Calculations on Sc4Ta2In3N3 (C2/c) with r²SCAN yield a Ta–N nearest-neighbor distance of 2.14 Å, a Sc–N nearest-neighbor distance of 2.20 Å and a shortest In–In distance of 3.04 Å.

With r²SCAN+rVV10, we obtain for RbUOS2 (P21/m) an E above hull of 56 meV per atom, a cohesive energy Ec of 5.30 eV/atom, a mass per unit volume of 5.05 g/cm^3 and a formation energy with SOC of -2.147 eV/atom.

Calculations on Ir2ZnGe (P4/mmm) with r²SCAN yield a number of 5d electrons per iridium atom in filled states of 8.2, an occupied Ir 5d band centre relative to EF of -3.67 eV, a number of 3d electrons per zinc atom in filled states of 10, an occupied Zn 3d band centre relative to EF of -7.79 eV, a number of 4s electrons per germanium atom in filled states of 1.4 and an occupied Ge 4s band centre relative to EF of -10.64 eV.

With r²SCAN, we obtain for Ca8Mg2Zn (C2/m) an ε″ (interband, 0.5 eV) of 79, an ε″ (interband, 0.75 eV) of 36, an ε″ (interband, 1 eV) of 23, an ε″ (interband, 1.25 eV) of 15, an ε″ (interband, 1.5 eV) of 8.6 and an ε″ (interband, 2 eV) of 5.1.